Sc3Sn3Si2 (space group P-62m) was studied in MS2 (remark: doubtful: it includes the strain energy of another functional's geometry), where its Sc₃Si₅–Sc₃Sn₅ mixing energy (P6̄2m endmembers as reference) equals 20.91 meV/atom.